## Si2N2O, recoiling Si atom, sinoite structure, axes c < b < a, bonded to 3 N and 1 O, 200-atom cell at 0 K, kicked along [-1 0.3 -0.33], 23° from pointing at a bonded neighbour, on a line that passes 0.6 Å from the O atom 1.5 Å ahead, one trajectory after a recoil of 32.6 eV
r²SCAN molecular dynamics results
shortest O-Si interatomic distance in the supercell during the trajectory: 1.17 Å
Si–Si distance of closest approach in the simulation cell: 2.35 Å